DFT results

FeO2 [I-42d, tetragonal] by r2SCAN+U => mass density 3.31 g/cm3, E_compound − E_competing phases 449 meV/atom
TlSnO3 [Pm-3m, cubic], start: PBEsol by G0W0@PBEsol => G_0W_0(PBEsol) QP spectral weight Z at the Fermi energy 0.57, G0W0 band narrowing at the Fermi level (PBEsol starting point) -8 %, G0W0 occupied bandwidth (PBEsol starting point) 10.43 eV
MgNi3O4 [Pm-3m, cubic] by r2SCAN+U => formation energy per atom -1.7 eV atom⁻¹
Nb3GaC [Cmcm, orthorhombic], (010) facet by DFT-r2SCAN => surface formation energy 2.5 J/m2
K2BaHgSb2 [Pmc2_1, orthorhombic] by HSE06 with spin-orbit coupling => HSE06+SOC band gap 0.19 eV, VB-edge spin splitting Δv from HSE06 19 meV, Rashba parameter at the valence band maximum (HSE06) 1.04 eV Å, fraction of the valence-band-edge spin texture along a single axis (HSE06) 100 %, overall single-axis fraction of the VBM spin texture (HSE06) 99 %, HSE06 spin-splitting energy ΔE at the CBM 19 meV
YRhTe [F-43m], (210) surface by r2SCAN+rVV10 => surface formation energy 1.3 J/m2
ScHfPt6 [Fm-3m, cubic], (110) facet by DFT-r2SCAN => work function 4.4 eV
CsTaAs2 [I-42d, tetragonal] by DFT-r2SCAN => net spin moment 0.0 Bohr magnetons per atom
CdI2-type CoO2 by r2SCAN+U => calculated band gap Eg 1.4 eV
CsHgAlSe3 [P2_1/c, monoclinic], temperature: 300 by DFT-r2SCAN => r2SCAN Boltzmann-transport lattice thermal conductivity κl along the best-conducting direction at 300 K 0.31 W/m-K, lattice contribution to the thermal conductivity at 300 K (directional average, single isotope per element, r2SCAN + BTE) 0.20 W/m-K, proportion of heat-carrying phonon scattering due to four-phonon interactions in an r2SCAN BTE calculation at 300 K 24.0 %, mean free path above which phonons carry half of the heat at 300 K (Boltzmann transport, r²SCAN) 1.5 nm, κL along a at 300 K (BTE, r2SCAN) 0.31 W/m-K, lattice thermal cond. κ_latt ∥ b (T = 300 K, r2SCAN, Boltzmann eq.) 0.14 W/m-K
LaGdO3 [Pna21] by DFT-r2SCAN (remark: the magnetic order is undecided) => maximum magnetic moment on an individual atom 6.84 Bohr magnetons, net magnetization 0.00 T, energy of the lowest non-ferromagnetic order relative to the ferromagnetic state -1 meV per magnetic atom
ScSbO4 [Pnc2, orthorhombic], temperature: 300, mass of: Sb, mass: 45.0 by Boltzmann equation in r2SCAN, with Sb's mass set to 45 => directionally averaged κL at 300 K from the r2SCAN phonon BTE with one element's mass altered 19.18 W/m-K, r2SCAN Boltzmann-transport lattice thermal conductivity κl along the best-conducting direction at 300 K after mass substitution on one element 19.50 W/m-K, lattice thermal conductivity along the least conductive direction at 300 K (BTE, r2SCAN, one element's atomic mass modified) 18.70 W/m-K, r2SCAN-BTE phonon thermal conductivity anisotropy factor (highest/lowest direction) at 300 K after changing the atomic mass of one element 1.04, κ_lat (avg., isotopically pure, 300 K, r2SCAN-BTE, mass of one element modified) 19.25 W/m-K, mean relative phonon linewidth at 300 K (BTE, r2SCAN, one element's mass changed) 0.83 %
ordered W0.5Mo0.5O2 [P-42_1m, tetragonal] by r2SCAN+U => mass density 8.07 g/cm3, E_compound − E_competing phases 11 meV/atom
MgSiTe5 [I-4, tetragonal] by r2SCAN+rVV10 => modulus of elasticity in shear 17 GPa, elastic modulus 41 GPa
SiC [Pbca, orthorhombic] by G0W0@r2SCAN, with spin-orbit coupling where it matters, averaged at 300 K, over all directions => average hole effective mass (G0W0) 0.81 m_0; vs measured: SiC (alpha, wurtzite, P63mc): hole mass 1 m_e (300 K)
HgTe4 [P3121], temperature: 300 by Boltzmann equation in r2SCAN+rVV10 => orientation-averaged phonon thermal conductivity at 300 K from r²SCAN Boltzmann transport calculations 0.52 W/m-K, κ_lat along the lowest-conductivity axis (T = 300 K, BTE, r²SCAN) 0.48 W/m-K, κph anisotropy ratio (max/min, 300 K, r2SCAN-BTE) 1.30, average relative linewidth ⟨Γ/ω⟩ at 300 K from the r2SCAN phonon Boltzmann equation 3.25 %, relative coherence contribution to the lattice thermal conductivity at 300 K (BTE, r2SCAN) 17.25 %
Li3LuAt6 [C2/m, monoclinic] by r2SCAN+rVV10 => net spin moment 0.0 Bohr magnetons per atom
Se2S [P2_1/c, monoclinic] by DFT-HSE06 => calculated smallest direct gap 2.36 eV
LaGeSbO6 [P312], temperature: 300 by DFT-r2SCAN => r2SCAN Boltzmann-transport lattice thermal conductivity κl along the best-conducting direction at 300 K 9.64 W/m-K, lattice contribution to the thermal conductivity at 300 K (directional average, single isotope per element, r2SCAN + BTE) 8.87 W/m-K, proportion of heat-carrying phonon scattering due to four-phonon interactions in an r2SCAN BTE calculation at 300 K 4.2 %, mean free path above which phonons carry half of the heat at 300 K (Boltzmann transport, r²SCAN) 28.3 nm, κL along a at 300 K (BTE, r2SCAN) 9.64 W/m-K, lattice thermal cond. κ_latt ∥ b (T = 300 K, r2SCAN, Boltzmann eq.) 9.64 W/m-K
CrF2 [Pbcn, orthorhombic] by Boltzmann equation in the hybrid HSE06 => coherence fraction κC/κL at 300 K (HSE06, BTE) 8.04 %, HSE06 average phonon linewidth-to-frequency ratio at 300 K 3.2 %
BaThP2 [R-3m, rhombohedral], temperature: 600, bands: hse06, carriers: electrons, doping: 19 by strained cells' levels (r2SCAN, without spin-orbit coupling) => CBM deformation potential E_def 5.0 eV
Ca2Al3C4 [R-3m] by DFT-r2SCAN => formation energy per atom -0.3 eV atom⁻¹
güggenite (Cu2MgO3) by DFT-HSE06 => phonon mean free path at 50% cumulative lattice thermal conductivity at 300 K (BTE, HSE06) 95.2 nm, four-phonon contribution to the total scattering rate of heat-carrying phonons at 300 K (HSE06) 6 %
Cs2In2TeS3 [Cm, monoclinic] by r2SCAN+rVV10 => atomic volume 36 Å^3/atom